| compound | symmetry | theory | result |
|---|---|---|---|
| HgRbSb | P6$_{3}$/mmc, hexagonal | r²SCAN+rVV10 | electrons per atom (filled shells, Sb 5p) 4.4; band centre from the Fermi level (filled shells, Sb 5p) -1.86 eV |
| O$_{6}$PmSbTi | P$\bar{3}$1c, trigonal | r2SCAN | hole mass (in the ab plane) 8.0 m_e; hole mass (along c) 3.5 m_e |